{"formula": "interstitial B at the coincidence interface of Al-terminated θ-CuAl2(001) with TiN(001)", "case": "one solute atom per 0.72 nm², matched at 1:4 surface cells, rotated by 0°, TiN strained by 0.3% and 0.3%", "xc": "PBEsol", "remark": "not checked against measurements; an idealized interface, with no sites tried inside the TiN", "interstitial segregation energy from bulk CuAl2 at the lowest-energy segregation site (negative if exothermic) [eV]": -0.35}